Simulation summary

With DD-RSH-CAM, we obtain for Ir_{Ge} in Ge₄Se₃S in P1̄ (ordered alloy, 2i site coordinated by 1 S and 2 Se, mean distance 2.53 Å) a d_min(Ir–S), q = +1 of 2.40 Å, an off-centre displacement of the Ir atom at charge +1 of 0.95 Å, a d_min(Ir–S), q = 0 of 2.41 Å, an off-centre displacement of the Ir atom at charge 0 of 0.94 Å, a d_min(Ir–S), q = -1 of 2.42 Å and an off-centre displacement of the Ir atom at charge -1 of 0.92 Å. With harmonic transition-state theory on rev-vdW-DF2, we obtain for surface decomposition of CH₃CCH* to CH₃CC* + H* on the Al termination of NiAl(100) (remark: this method missed its lab check on barriers) a log₁₀ of the forward rate constant kf (s⁻¹) at 200 °C of 1.0, a log₁₀ of the forward rate constant kf (s⁻¹) at 300 °C of 3.2, a log₁₀ of the forward rate constant kf (s⁻¹) at 400 °C of 4.7, a log10(k_rev/s⁻¹) at 300 °C, per site at unit coverages of 5.3 and a base-10 logarithm of the reactive sticking coefficient at 300 °C of 0.0. Calculations on the reaction CH3CH(CH3)OH* → CH3CH(CH3)O* + H* on Rh(111) precovered with 2.5 Me-amd per nm² (1.57 nm² cell, Me-amd: N,N'-dimethylacetamidinate) with harmonic transition-state theory on r2SCAN+rVV10//rev-vdW-DF2 (remark: the same calculation in rev-vdW-DF2 missed its lab check on clean surfaces' barriers; the slab's lower magnetic state isn't used; may be too fast, as any rise to the separated fragments isn't counted) yield a log₁₀ of the forward rate constant kf (s⁻¹) at 200 °C of 7.2, a log₁₀ of the forward rate constant kf (s⁻¹) at 300 °C of 8.0 and a log₁₀ of the forward rate constant kf (s⁻¹) at 400 °C of 8.6. Calculations on an O atom (neighbours Ga at 1.93 Å (which has 4 O), Ga at 2.01 Å (4 O), Zn at 2.10 Å (4 O), Zn at 2.12 Å (4 O); 2.54 Å from the defect) at an O vacancy (charge +2; the missing O was bonded to 2 Ga and 1 Zn; nearest metals Ga at 2.0 Å, Ga at 2.4 Å, Zn at 2.9 Å, Ga at 3.0 Å and Zn at 3.7 Å) in amorphous Ga-Zn-O with Ga:Zn = 2:1 (1 eV broadening applied, energy calibrant: measured ZnO peak) with r2SCAN with a full core hole (remark: not checked against measurements; a learned potential made the glass; includes a lasting rearrangement of the glass) yield a cross section at the 1st of 3 maxima in the O K-edge NEXAFS spectrum of 1.93 Mb, a σ_peak (O K-edge, 2nd of 3 peaks) of 0.75 Mb and a peak absorption cross section σ_peak at the oxygen K edge (3rd peak out of 3) of 0.48 Mb. Calculations on an In atom (with a share of the trapped electrons; neighbours O at 2.10, 2.13, 2.25 and 2.35 Å; nearest metal Ga at 2.65 Å; 1.73 Å from the defect) at an O vacancy with one H 2.6 Å away (charge -1; as H on metal; the missing O was bonded to 1 In, 1 Ga and 2 Zn; the metals nearest to the vacant site are Ga at 1.6 Å, In at 1.7 Å, Zn at 2.2 Å, Zn at 2.3 Å and Zn at 3.6 Å) in amorphous InGaZnO_x (In/Ga/Zn molar ratio 2/1/1) with r2SCAN ΔSCF (remark: not checked against measurements; a learned potential made the glass; metals trap two of the electrons, and in HSE06 such forms are almost never as stable as charge +1; without the cell's charged background, about 0.2 eV higher per unit of positive charge) yield an EB(In 3d) − ⟨EB(In 3d, defect-free film)⟩ of -0.31 eV. Calculations on an isolated pair of neutral Lu and Re atoms (lowest electronic state found) with scalar-relativistic r2SCAN yield a ΔE from the lowest to the next-lowest electronic configuration found at R = 2 Å of 0.32 eV and a ΔE from the lowest to the next-lowest electronic configuration found at R = 2.2 Å of 0.02 eV. With rev-vdW-DF2, we obtain for the reaction RuHCl(CO)3* → RuCl(CO)3* + H* on Al/Ru-terminated RuAl(110) a stretched Ru-H bond length in the TS geometry (bond breaking) of 2.15 Å, an absolute value of the transition-state imaginary frequency, frozen slab of 431 cm⁻¹, a net Bader charge of the adsorbate at the transition state of -2.05 e and a change in forward activation energy on including zero-point energy of -0.06 eV. With r2SCAN+rVV10, we obtain for a bilayer of PtSSe (Se-Pt-S from the bottom) on GaS sliding from AbbA BcA to AbbA CaB stacking (bottom-up stacking notation, uppercase anions, strained into a commensurate 1×1 cell) (remark: not checked against measurements; the shear stress is rough) a peak interlayer shear stress (out of AbbA CaB stacking) of 357 MPa. Calculations on the elementary step IrH(PF₃)₄* → Ir(PF₃)₄* + H* on O-covered Ir(111) with 5.0 preadsorbed O atoms per nm² (supercell area of 1.61 nm²) with RPBE//rev-vdW-DF2 (remark: any barrier to entering the layer is left out; the saddle is mainly another motion than the bond's breaking; the top lies below the separated reactants or products) yield a transition-state energy referenced to the vapor-phase reactant of 2.06 eV. With LAK on r2SCAN geometries, we obtain for an O atom (bonded to 3 Ga; 2.90 Å from the defect) at an O vacancy holding one H (charge +1; as H on metal; the missing O was bonded to 1 In and 2 Ga; nearest metals Ga at 1.6 Å, Ga at 2.0 Å, In at 2.5 Å, Ga at 3.3 Å and Ga at 3.6 Å) in amorphous In-Ga-O with In:Ga = 1:5 (remark: such values missed their lab check; a learned potential made the glass) a C_Q(¹⁷O) of 5.46 MHz. With r2SCAN, we obtain for He migration by the interstitial mechanism in θ-Al2O3 in C2/m (path: the lowest for long-range travel along one line, charge 0) (remark: it may have changed its form; not checked against measurements) an Em at -2% biaxial (001) in-plane strain of 0.975 eV. With r2SCAN, we obtain for a free-standing (101̄0) slab, 1.8 nm thick, of Ni₂Al₃ in P3̄m1 (16 atomic layers, Al-terminated on both sides, T = 300 K, transport along [12̄10]) (remark: not checked against measurements) a G_ball/W (ΔEF = -0.2 eV) of 11.9 G₀/nm, a G_ball/W (ΔEF = -0.1 eV) of 10.9 G₀/nm, a G_ball/W (ΔEF = +0.1 eV) of 11.8 G₀/nm and a G_ball/W (ΔEF = +0.2 eV) of 11.4 G₀/nm. With r2SCAN on rescaled PBEsol geometries, we obtain for a free-standing (111) slab, 1.2 nm thick, of nickel in Fm3̄m (thickness of 6 atomic planes) a maximum atomic magnetic moment of 0.78 μ_B, a minimum local magnetic moment (negative if antiparallel to the largest) of 0.71 μ_B and a sum of local magnetic moments per 6-atom cell of 4.54 μ_B. With ωB97M-V//r2SCAN+rVV10, we obtain for the ligand transfer Cl* + Sn(acac)2 → acac* + SnCl(acac), which hands acac to a top Zn atom (originally bonded to 4 Cl) on δ-ZnCl2(100) (1.82 nm² cell) (remark: not checked against measurements; the product has a lower form) a reaction energy from the separated reactants to the separated products of 0.32 eV. With r2SCAN with half a core hole, we obtain for an O atom (of a hydroxyl; neighbours In at 2.15 Å (which has 6 O), In at 2.24 Å (6 O), In at 2.39 Å (5 O); H at 0.981 Å; 0.98 Å from the defect) at interstitial H (charge +1; as a hydroxyl; nearest metals Ga at 2.6 Å, In at 2.6 Å, Ga at 2.7 Å, In at 2.8 Å and In at 3.0 Å) in amorphous In-Ga-Zn oxide (In:Ga:Zn = 2:3:1) (remark: such values missed their lab check; a learned potential made the glass) a shift in the O K-edge absorption threshold with respect to the same atom without the defect of 2.29 eV and an O K-edge XANES centroid shift (same atom, with defect minus without) of 1.59 eV. With r2SCAN+rVV10, we obtain for a bilayer of GaSe-type GaInS2 (S-In-Ga-S from the bottom) on SnS2 in AbC AbbA stacking (bottom-up stacking notation, uppercase anions, strained into a commensurate 1×1 cell) (remark: not checked against measurements) a vertical separation between the closest atomic planes of neighboring layers of 3.074 Å, an electrostatic potential step Δφ across the slab (vacuum above minus below) of 439.8 mV, a rigid-layer shear (C) mode frequency of 16.2 cm⁻¹, an interlayer breathing mode of rigid layers of 29.0 cm⁻¹ and a sheet density of electrons donated by the lower layer to the upper layer of -0.30 ×10¹² cm⁻². Calculations on the etch step HF(g) → F (on 1 La) + H (on 1 O) (HF splitting its H-F bond, starting over La and O) on bare (0001) surface of hexagonal La₂O₃ (cell area 1.20 nm²) with r2SCAN+rVV10 (remark: not checked against measurements; other bonds change too) yield an energy of the same dissociation relative to the separated reactants, product in its lowest-energy structure found even if bonded otherwise than in the equation of -1.64 eV. Calculations on Bi on Si's site in Mo3Si in Pm-3n with r2SCAN yield a net Bader charge of bismuth of -0.49 e, a Bi site moment, m(Bi) of 0 μ_B, a trace of the relaxation volume tensor of 11.0 Å3 and a minimum Bi-Mo distance of 2.83 Å. Calculations on Fe-substituted GaN in the layered hexagonal phase, kept flat, with Fe at 4.17% cation-site occupancy (fully relaxed Ga₄₆Fe₂N₄₈ supercell, one special quasi-random structure) with r2SCAN+rVV10 (remark: not checked against measurements) yield a cell length a of 3.306 Å and a unit-cell parameter c of 4.692 Å. With r2SCAN, we obtain for an O atom (bonded to 3 In; to 3 In and 1 Zn without the defect; 3.74 Å from the defect) at an O vacancy (charge +2; the missing O was bonded to 1 In and 2 Zn; nearest metals In at 2.2 Å, Zn at 2.3 Å, Zn at 2.5 Å, In at 3.2 Å and In at 3.7 Å) in amorphous In-Zn oxide (In:Zn = 5:1) (remark: not checked against measurements; a learned potential made the glass; without the cell's charged background, about 0.2 eV higher per unit of positive charge; with the core hole its sign may differ) a ΔEB(O 1s, initial state) with respect to the pristine-film O average of 0.06 eV and an initial-state oxygen 1s core-electron binding energy minus that of the same atom without the defect of -0.31 eV. With PBEsol ΔSCF on r2SCAN+rVV10 geometries, we obtain for a B atom (in B2H3; bonded to 2 H and B, and to 2 Pt of the surface; one of 2 alike) of reacted B2H6 (split into B2H3 (on Pt) and 3 × H (on Pt)) on bare Pt(111) surface (adsorbed at a surface density of 0.94 × 10¹⁴ per cm²) (remark: not checked against measurements; other products may be lower) a B 1s CLS (reference: B bonded to 4 H and B in B₂H₆ gas, adsorbate-free surface WF added) of -2.10 eV. With r2SCAN + T-matrix and Boltzmann transport, we obtain for Cr on Zn's site in wurtzite ZnO in P63mc (charge +1, 3 unpaired electrons, no free-carrier scattering, 1e20 defects/cm³) (remark: this method missed its lab check on dopants that give free carriers; the defect's scattering is probably a little low; leaves out scattering by the defect's spin or reorientation) an avg. phonon-defect scattering rate (ΔIFC only, f = 1.5 THz) of 10 ns⁻¹, an avg. phonon-defect scattering rate (ΔIFC only, f = 2 THz) of 38 ns⁻¹, an avg. phonon-defect scattering rate (ΔIFC only, f = 3 THz) of 28 ns⁻¹ and an avg. phonon-defect scattering rate (ΔIFC only, f = 4 THz) of 19 ns⁻¹. With HSE06-D3(BJ)//r2SCAN+rVV10 with a ωB97M-V cluster correction, we obtain for the etch step (*O)SiF3 + Cl(g) → *O• + SiClF3(g) (Cl• breaking the last Si-O back bond, from the Si side; once the site has reacted with 2 HF) on am-SiO₂ with 4.1 F per nm² of surface (four-coordinate silicon site, initial bond distances 1.56, 1.57 and 1.57 Å to fluorine and 1.60 Å to oxygen, 1.45 nm² cell) (remark: r2SCAN+rVV10 missed its lab check on barriers; one patch of a glass that a learned potential made; one site of one small amorphous model; semilocal DFT tends to lower or remove radicals' barriers; the surface is metastable, as it has a lower form) an intrinsic activation energy (relative to the adsorbed reactant) of 1.64 eV, a reverse activation barrier relative to the adsorbed products of 0.37 eV and an overall barrier including desorption (largest rise from any state to a later one) of 1.82 eV. Calculations on a Ga atom (bonded to 3 C, and to As of the surface) of intact adsorbed GaMe3 on bare GaAs(110) (coverage 0.74 per nm²) with PBEsol ΔSCF on r2SCAN+rVV10 geometries (remark: its lab check passed, but had no case like this; its calibration, in a metal, may not carry over; at best metastable, as a reacted form is lower) yield a Ga 2p3/2 core ionization energy (relative to the vacuum level of the surface with no adsorbate, calibrated using one experimental peak) of 1120.91 eV. Calculations on one impact of a neutral 25 eV Xe atom on Si0.5Ge0.5(100)-(2×1), with one Cl on each dimer atom (incident along the normal, aimed at a point 0.1 Å from the highest Si atom, on a line that passes 0.64 Å from Cl 1.9 Å above the top and 0.10 Å from Si at the top, slab at 0 K) with r2SCAN molecular dynamics (remark: not checked against measurements; one trajectory, not a mean) yield a reflected Xe kinetic energy of 1.86 eV, a percentage of initial kinetic energy retained by the reflected xenon of 7.4 %, a Xe reflection angle (from the surface normal) of 10 degrees and an angular deflection of the scattered xenon from its initial direction of 170 degrees. Calculations on P on Ge's site next to a vacancy of Ge in diamond-cubic Ge in Fd-3m (at the measured lattice, charge 0, spin 1/2, about Cs symmetry, nucleus: P with 3 Ge at 2.38 Å, part of the defect, 3.75 Å from the atom with the most spin) with r2SCAN on HSE06 geometries (remark: probably depends on the cell's size; sensitive to the k-mesh; rough, as it's sensitive to the k-mesh; the isotropic part lacks core polarization) yield a ³¹P Fermi contact hyperfine constant of 9.35 MHz and a ³¹P anisotropic hyperfine coupling constant b (A∥ = a + 2b) of 0.34 MHz. Calculations on an O atom (in CO2; bonded to C; accepting an H bond from N) of reacted CO2 (turned into CH2NO2 (with NH2 from the slab, on Al)) on AlN(0001) with NH₃ adsorbed on a quarter of the first-layer Al atoms and NH₂ on all the others (adsorbed at a surface density of 1.00 × 10¹⁴ per cm²) with PBEsol ΔSCF on r2SCAN+rVV10 geometries (remark: not checked against measurements; the slab has an unscreened polarization field; other products may be lower) yield an O 1s XPS chemical shift referenced to the O atom bonded to C in the free CO₂ molecule of -5.91 eV. With harmonic transition-state theory on RPBE//rev-vdW-DF2, we obtain for the reaction SiH₃CH₃* → SiH₂CH₃* + H* on Si-terminated CoSi₂(111) precovered with 1.8 PF₃ per nm² (supercell area of 1.12 nm²) (remark: the reactant is unbound in this method, so this means little) a log₁₀ of the forward rate constant kf (s⁻¹) at 200 °C of 4.8, a log₁₀ of the forward rate constant kf (s⁻¹) at 300 °C of 6.0 and a log₁₀ of the forward rate constant kf (s⁻¹) at 400 °C of 6.8. With HSE06, we obtain for interstitial H near the interface of SiO2 on relaxed Si0.5Ge0.5(001) (in Si₀.₅Ge₀.₅, 0.3 Å from interface 1, bonds to 2 Si in charge state +1, to 1 Si in charge state -1) (remark: one site in one model; this method missed its lab check; includes rebonding) a mass-weighted displacement ΔQ between charge states +1 and -1 of 7.5 amu^½ Å. Calculations on an interstitial Ta atom in fluorinated silicate glass (SiOF) containing 7% F (defect charge +1, EF at mid-gap, mean over cells (lowest-energy site in each)) with r2SCAN (remark: not checked against measurements; the glass is a bond-switching model) yield a solution energy with respect to elemental bulk Ta of 3.83 eV and an E_sol (ref. free Ta atom) of -4.08 eV. With ωB97M-V//ωB97X-D3(BJ), we obtain for the gas-phase dissociative ionization e⁻ + ScCl2(NMe2) → ScCl(NMe2) + Cl⁺ + 2 e⁻ (remark: not checked against measurements) a thermodynamic threshold (T = 0 K) of 18.37 eV. With r2SCAN, we obtain for boron trapped by the nitrogen vacancy in tantalum nitride in P6̄2m (vacancy creation plus B insertion beside 5 Ta, B₂H₆ dissociating to supply B and give off H₂, removed N at the pure element's chemical potential) (remark: not checked against measurements) an E_sol (no ZPE) of 2.51 eV and a heat of solution with zero-point correction of 2.20 eV.